Q: What does r2SCAN+D3(BJ) give for 2H-silicon carbide (P6₃mc) (remark: doubtful: it includes the strain energy of another functional's geometry)?
A: The relative total energy (Cm phase taken as zero) is -304.7 meV per atom.